1. sublimation 1/2 Fe2(C4H14NSi2)4(s) → FeC8H28N2Si4(g) (C4H14NSi2 has SMILES C[SiH](C)[N-][SiH](C)C), molecular crystal, space group P-1, Z = 1 in the primitive cell: rev-vdW-DF2 (remark: this method missed its lab check on differences between like compounds; the crystal's bond lengths may be wrong, to judge by measurements) zero-point energy difference (gas − solid) -9.4 kJ/mol
2. solid C7H20BNOSi (SMILES [BH3-][N+]1([Si](C)(C)C)CCOCC1), molecular solid, P21/c, 4 f.u. per primitive cell: rev-vdW-DF2 (remark: this method missed its lab check on differences between like compounds) zero-point energy difference (gas − solid) -4.0 kJ/mol